DFT results

formula & space group & case & method & remark & result \\
\hline
trigonal InGa$_{5}$P$_{3}$As$_{3}$ & P3m1 & - & WC & doubtful: it includes the strain energy of another functional's geometry & ΔH$_{f}$ -0.30 eV/atom \\
rhombohedral Mg$_{2}$Zn$_{5}$S$_{5}$Te$_{2}$ & R3m & - & HSE06 hybrid DFT & - & m$_{e}$* 0.20 m_0 \\
VTiSi & P4/nmm & - & DFT (PBEsol) & - & C33 350.5 GPa; C44 80.13 GPa; directionally averaged bare plasma frequency 3.834 eV; free-carrier plasma energy in the ab plane 4.263 eV; unscreened plasma frequency along c 2.785 eV; ρ × λ (directional average) 11.42 10⁻¹⁶ Ω m² \\
Ti2NbNi & P4/mmm & - & DFT (PBEsol) & - & lowest optical phonon frequency at Γ (imaginary shown as negative) 141.7 1/cm; ρ$_{ab}$ (phonon-limited, 300 K) 25.27 micro-ohm cm; phonon-limited resistivity along the c axis at 300 K 49.14 micro-ohm cm; electron-phonon coupling strength λ 0.672; conduction-electron mean free path at 300 K 2.812 nm \\
trigonal Ba$_{3}$SrNb$_{2}$O$_{9}$ & P$\bar{3}$m1 & (10$\bar{1}$0)-plane biaxial strain: -4.5%, cell clamped out of plane & HSE06 hybrid DFT & - & lowest optical phonon frequency at Γ (imaginary shown as negative) -140.9 1/cm \\
trigonal In$_{2}$AlP$_{3}$ & P$\bar{3}$m1 & -3% (0001) biaxial strain & CHGNet 0.3.0 (machine-learned potential) & - & volume 19.4 Å^3/atom \\
rhombohedral ordered Ga$_{0.875}$Al$_{0.125}$As$_{0.875}$P$_{0.125}$ & R3m & - & PET-MAD-S 1.6+D3(BJ) (machine-learned potential) & - & G$_{Hill}$ 41.89 GPa; Young's modulus (Voigt–Reuss–Hill average) 104.3 GPa; C11 131.5 GPa; C12 40.30 GPa; C13 31.89 GPa; C33 141.0 GPa \\
Ti2ZnGa5 & Cmmm & - & HSE06 hybrid DFT & without LO-TO splitting & top zone-centre optical mode 277 1/cm \\
tetragonal MoRu$_{2}$Cu & P4/mmm & - & DFT (PBEsol) & without LO-TO splitting & top zone-centre optical mode 228 1/cm \\
trigonal BaSr$_{2}$ZnSi$_{2}$O$_{8}$ & P$\bar{3}$m1 & -2.25% (11$\bar{2}$0) biaxial strain & DFT (PBEsol) & without LO-TO splitting & top zone-centre optical mode 1025 1/cm \\
hexagonal Cu$_{2}$Si & P$\bar{6}$2m & - & HSE06 hybrid DFT & - & volume 12.4 Å^3/atom \\
rhombohedral ScAsO$_{3}$ & R3m & cell parameters taken from YAsO$_{3}$ & DFT-LDA & without LO-TO splitting & top zone-centre optical mode 653 1/cm \\